Relaxed structures from a DFT study of cyclo[CH2CH2CH2CH2CH] adsorbed on Pt(111)

They can include metastable forms and reference structures, such as a clean host or a free molecule. Learned potentials proposed many of the starting structures, and made any amorphous part.

A slab (C5H9Pt76), relaxed in rev-vdW-DF2 with the first 38 atoms held:
90
Lattice="12.1874 0 0 -6.0937 10.5546 0 0 0 25" pbc="T T F"
Pt 0 0 6
Pt 4.811 0.555 6
Pt 9.622 1.111 6
Pt 2.245 1.667 6
Pt 7.056 2.222 6
Pt -0.321 2.777 6
Pt 4.49 3.333 6
Pt 9.301 3.889 6
Pt 1.924 4.444 6
Pt 6.735 5 6
Pt -0.641 5.555 6
Pt 4.169 6.111 6
Pt -3.207 6.666 6
Pt 1.604 7.222 6
Pt 6.414 7.777 6
Pt -0.962 8.333 6
Pt 3.849 8.888 6
Pt -3.528 9.444 6
Pt 1.283 9.999 6
Pt 3.207 0.37 8.283
Pt 8.018 0.926 8.283
Pt 0.641 1.481 8.283
Pt 5.452 2.037 8.283
Pt 10.263 2.592 8.283
Pt 2.886 3.148 8.283
Pt 7.697 3.703 8.283
Pt 0.321 4.259 8.283
Pt 5.132 4.814 8.283
Pt -2.245 5.37 8.283
Pt 2.566 5.925 8.283
Pt 7.377 6.481 8.283
Pt 0 7.036 8.283
Pt 4.811 7.592 8.283
Pt -2.566 8.147 8.283
Pt 2.245 8.703 8.283
Pt -5.132 9.258 8.283
Pt -0.321 9.814 8.283
Pt 4.49 10.369 8.283
Pt 6.411 0.735 10.54
Pt 11.233 1.289 10.537
Pt 3.852 1.849 10.541
Pt 8.662 2.403 10.539
Pt 1.287 2.955 10.536
Pt 6.098 3.517 10.541
Pt -1.28 4.068 10.54
Pt 3.534 4.628 10.541
Pt 8.344 5.189 10.54
Pt 0.967 5.736 10.54
Pt 5.784 6.298 10.54
Pt -1.6 6.849 10.54
Pt 3.212 7.405 10.541
Pt 0.636 8.517 10.539
Pt 5.459 9.069 10.54
Pt 2.889 10.18 10.539
Pt 1.62 0.167 10.575
Pt -4.154 7.982 10.579
Pt -1.944 9.624 10.582
Pt 0 0.011 12.826
Pt 4.822 0.563 12.832
Pt 9.628 1.119 12.833
Pt 2.252 1.684 12.826
Pt 7.067 2.228 12.835
Pt -0.31 2.782 12.833
Pt 4.501 3.34 12.836
Pt 9.312 3.886 12.835
Pt 1.936 4.451 12.834
Pt 6.742 5.002 12.835
Pt -0.627 5.552 12.83
Pt 4.178 6.117 12.834
Pt -3.196 6.656 12.828
Pt 1.621 7.224 12.833
Pt 6.424 7.781 12.831
Pt -0.938 8.331 12.83
Pt 3.858 8.895 12.835
Pt 1.296 10.005 12.834
Pt -3.526 9.455 13.079
H -2.919 6.756 15.232
H -1.089 8.163 15.194
C -3.667 9.655 15.179
H 7.147 7.913 15.322
H -4.332 10.528 15.271
H -1.623 10.519 15.306
C -2.311 9.846 15.849
C -4.208 8.402 15.859
C -1.754 8.427 16.049
C -2.987 7.489 16.067
H -4.619 8.724 16.837
H -2.504 10.326 16.829
H -3.063 6.896 16.989
H -1.134 8.345 16.953

A slab (C5H9Pt76), relaxed in rev-vdW-DF2 with the first 38 atoms held:
90
Lattice="12.1874 0 0 -6.0937 10.5546 0 0 0 25" pbc="T T F"
Pt 0 0 6
Pt 4.811 0.555 6
Pt 9.622 1.111 6
Pt 2.245 1.667 6
Pt 7.056 2.222 6
Pt -0.321 2.777 6
Pt 4.49 3.333 6
Pt 9.301 3.889 6
Pt 1.924 4.444 6
Pt 6.735 5 6
Pt -0.641 5.555 6
Pt 4.169 6.111 6
Pt -3.207 6.666 6
Pt 1.604 7.222 6
Pt 6.414 7.777 6
Pt -0.962 8.333 6
Pt 3.849 8.888 6
Pt -3.528 9.444 6
Pt 1.283 9.999 6
Pt 3.207 0.37 8.283
Pt 8.018 0.926 8.283
Pt 0.641 1.481 8.283
Pt 5.452 2.037 8.283
Pt 10.263 2.592 8.283
Pt 2.886 3.148 8.283
Pt 7.697 3.703 8.283
Pt 0.321 4.259 8.283
Pt 5.132 4.814 8.283
Pt -2.245 5.37 8.283
Pt 2.566 5.925 8.283
Pt 7.377 6.481 8.283
Pt 0 7.036 8.283
Pt 4.811 7.592 8.283
Pt -2.566 8.147 8.283
Pt 2.245 8.703 8.283
Pt -5.132 9.258 8.283
Pt -0.321 9.814 8.283
Pt 4.49 10.369 8.283
Pt 1.6 0.181 10.537
Pt 6.423 0.735 10.537
Pt 11.227 1.294 10.542
Pt 3.853 1.85 10.539
Pt 8.664 2.398 10.539
Pt 1.287 2.962 10.541
Pt 6.097 3.514 10.541
Pt -1.28 4.073 10.541
Pt 3.532 4.633 10.54
Pt 8.341 5.181 10.541
Pt 0.97 5.741 10.537
Pt 5.775 6.294 10.541
Pt -1.601 6.85 10.54
Pt -4.175 7.962 10.537
Pt 0.648 8.515 10.539
Pt -1.921 9.627 10.537
Pt 3.221 7.424 10.573
Pt 5.432 9.07 10.586
Pt 2.904 10.166 10.577
Pt 0.018 0.014 12.828
Pt 4.816 0.566 12.833
Pt 9.624 1.123 12.833
Pt 2.258 1.678 12.833
Pt 7.062 2.23 12.835
Pt -0.313 2.789 12.835
Pt 4.497 3.339 12.836
Pt 9.309 3.898 12.835
Pt 1.93 4.453 12.836
Pt 6.742 5.003 12.833
Pt -0.636 5.563 12.833
Pt 4.173 6.115 12.832
Pt -3.194 6.671 12.832
Pt 1.604 7.223 12.826
Pt 6.434 7.781 12.829
Pt -0.956 8.341 12.833
Pt -3.511 9.452 12.829
Pt 1.279 10.012 12.827
Pt 3.84 8.894 13.08
H 6.473 8.021 15.213
C 3.607 8.873 15.182
H 6.217 10.316 15.196
H 10.014 0.515 15.316
H 4.389 6.797 15.319
H 2.517 8.754 15.278
C 4.404 7.762 15.857
C 4.145 10.131 15.854
C 5.649 9.877 16.049
C 5.817 8.336 16.056
H 3.922 7.576 16.837
H 3.637 10.209 16.836
H 6.295 7.959 16.971
H 6.04 10.359 16.955

A slab (C5H9Pt76), relaxed in rev-vdW-DF2 with the first 38 atoms held:
90
Lattice="12.1874 0 0 -6.0937 10.5546 0 0 0 25" pbc="T T F"
Pt 0 0 6
Pt 4.811 0.555 6
Pt 9.622 1.111 6
Pt 2.245 1.667 6
Pt 7.056 2.222 6
Pt -0.321 2.777 6
Pt 4.49 3.333 6
Pt 9.301 3.889 6
Pt 1.924 4.444 6
Pt 6.735 5 6
Pt -0.641 5.555 6
Pt 4.169 6.111 6
Pt -3.207 6.666 6
Pt 1.604 7.222 6
Pt 6.414 7.777 6
Pt -0.962 8.333 6
Pt 3.849 8.888 6
Pt -3.528 9.444 6
Pt 1.283 9.999 6
Pt 3.207 0.37 8.283
Pt 8.018 0.926 8.283
Pt 0.641 1.481 8.283
Pt 5.452 2.037 8.283
Pt 10.263 2.592 8.283
Pt 2.886 3.148 8.283
Pt 7.697 3.703 8.283
Pt 0.321 4.259 8.283
Pt 5.132 4.814 8.283
Pt -2.245 5.37 8.283
Pt 2.566 5.925 8.283
Pt 7.377 6.481 8.283
Pt 0 7.036 8.283
Pt 4.811 7.592 8.283
Pt -2.566 8.147 8.283
Pt 2.245 8.703 8.283
Pt -5.132 9.258 8.283
Pt -0.321 9.814 8.283
Pt 4.49 10.369 8.283
Pt 1.611 0.182 10.54
Pt 11.226 1.292 10.544
Pt 3.86 1.844 10.538
Pt 8.665 2.404 10.542
Pt 1.29 2.958 10.54
Pt 6.099 3.511 10.534
Pt -1.276 4.072 10.541
Pt 3.534 4.623 10.54
Pt 8.345 5.185 10.539
Pt 0.969 5.74 10.537
Pt 5.779 6.293 10.541
Pt -1.59 6.853 10.541
Pt 3.213 7.405 10.539
Pt -4.162 7.961 10.54
Pt 5.453 9.073 10.538
Pt -1.914 9.625 10.542
Pt 6.433 0.721 10.576
Pt 0.658 8.534 10.573
Pt 2.875 10.18 10.576
Pt 0.026 0.003 12.836
Pt 4.819 0.563 12.833
Pt 9.641 1.118 12.837
Pt 2.257 1.674 12.835
Pt 7.058 2.238 12.824
Pt -0.3 2.787 12.835
Pt 4.504 3.337 12.834
Pt 9.317 3.901 12.831
Pt 1.942 4.445 12.836
Pt 6.752 5.005 12.834
Pt -0.629 5.56 12.836
Pt 4.188 6.108 12.831
Pt -3.192 6.674 12.834
Pt 1.614 7.217 12.823
Pt 6.439 7.777 12.834
Pt -0.949 8.338 12.835
Pt 3.887 8.88 12.831
Pt -3.509 9.45 12.836
Pt 1.306 10.005 13.051
H 9.182 0.883 14.883
H 1.43 7.839 15.171
C 1.364 10.07 15.165
H 3.785 8.652 15.264
H 0.333 10.404 15.356
C 8.513 0.49 15.708
C 1.684 8.712 15.804
H 8.06 1.396 16.138
C 3.163 8.796 16.179
H 10.436 0.042 16.696
H 1.066 8.613 16.719
C 3.304 10.236 16.675
H 3.48 8.035 16.906
H 2.901 10.316 17.7

A slab (C5H9Pt76), relaxed in rev-vdW-DF2 with the first 38 atoms held:
90
Lattice="12.1874 0 0 -6.0937 10.5546 0 0 0 25" pbc="T T F"
Pt 0 0 6
Pt 4.811 0.555 6
Pt 9.622 1.111 6
Pt 2.245 1.667 6
Pt 7.056 2.222 6
Pt -0.321 2.777 6
Pt 4.49 3.333 6
Pt 9.301 3.889 6
Pt 1.924 4.444 6
Pt 6.735 5 6
Pt -0.641 5.555 6
Pt 4.169 6.111 6
Pt -3.207 6.666 6
Pt 1.604 7.222 6
Pt 6.414 7.777 6
Pt -0.962 8.333 6
Pt 3.849 8.888 6
Pt -3.528 9.444 6
Pt 1.283 9.999 6
Pt 3.207 0.37 8.283
Pt 8.018 0.926 8.283
Pt 0.641 1.481 8.283
Pt 5.452 2.037 8.283
Pt 10.263 2.592 8.283
Pt 2.886 3.148 8.283
Pt 7.697 3.703 8.283
Pt 0.321 4.259 8.283
Pt 5.132 4.814 8.283
Pt -2.245 5.37 8.283
Pt 2.566 5.925 8.283
Pt 7.377 6.481 8.283
Pt 0 7.036 8.283
Pt 4.811 7.592 8.283
Pt -2.566 8.147 8.283
Pt 2.245 8.703 8.283
Pt -5.132 9.258 8.283
Pt -0.321 9.814 8.283
Pt 4.49 10.369 8.283
Pt 1.611 0.182 10.54
Pt 11.226 1.292 10.544
Pt 3.86 1.844 10.538
Pt 8.665 2.405 10.542
Pt 1.29 2.958 10.54
Pt 6.099 3.511 10.534
Pt -1.276 4.072 10.541
Pt 3.534 4.623 10.54
Pt 8.345 5.185 10.539
Pt 0.969 5.74 10.537
Pt 5.779 6.293 10.541
Pt -1.59 6.854 10.541
Pt 3.213 7.405 10.539
Pt -4.162 7.962 10.54
Pt 5.453 9.074 10.539
Pt -1.914 9.625 10.542
Pt 6.433 0.721 10.577
Pt 0.659 8.534 10.574
Pt 2.875 10.18 10.577
Pt 0.026 0.003 12.836
Pt 4.82 0.564 12.834
Pt 9.641 1.119 12.837
Pt 2.257 1.674 12.835
Pt 7.058 2.239 12.824
Pt -0.3 2.788 12.835
Pt 4.503 3.338 12.834
Pt 9.317 3.901 12.831
Pt 1.941 4.446 12.836
Pt 6.752 5.005 12.834
Pt -0.629 5.561 12.836
Pt 4.187 6.108 12.831
Pt -3.192 6.675 12.833
Pt 1.614 7.219 12.824
Pt 6.439 7.778 12.834
Pt -0.948 8.339 12.836
Pt 3.886 8.88 12.832
Pt -3.509 9.45 12.836
Pt 1.306 10.006 13.055
H 9.184 0.891 14.883
H 1.412 7.848 15.184
C 1.365 10.079 15.169
H 3.776 8.644 15.259
H 0.337 10.419 15.359
C 8.52 0.494 15.71
C 1.679 8.721 15.812
H 8.071 1.399 16.148
C 3.16 8.795 16.177
H 10.45 0.034 16.679
H 1.066 8.633 16.732
C 3.315 10.235 16.67
H 3.476 8.034 16.904
H 2.924 10.319 17.699
